compound	space group	system	method	volume [Å³/atom]
BiAt3	R-3	-	r2SCAN+D3(BJ)	46
ordered Si1.5Sn0.5C	P3m1	+1.5% biaxial strain parallel to (0001)	MACE-MPA-0 (machine-learned potential)	16
PtSnTiSe6	P312	at 6 GPa	SCAN+rVV10	21
Sn3Cu6AgNi2	Imm2	at 5 GPa	DFT (r2SCAN)	14
Pb5STe4	R-3m	-	AM05	32
NiVGe	P-6m2	-	DFT (PBEsol)	12
Sr3ZnO4	Pm-3m	-	hybrid DFT (HSE06)	16
La6As2SbBi3	C2/m	+2% biaxial strain in the (010) plane	DFT (PBEsol)	33